InScTeSe (Pm, monoclinic), superlattice period 1 + 1 by BEEF-vdW => electronic DOS in a window of about ±0.4 eV centered on the Fermi energy 0.512 states/eV per atom
InIrPdCa₂ (Pmmn, orthorhombic), superlattice period 2 + 2 by vdW-DF-C09 => electronic DOS in a window of about ±0.4 eV centered on the Fermi energy 0.474 states/eV per atom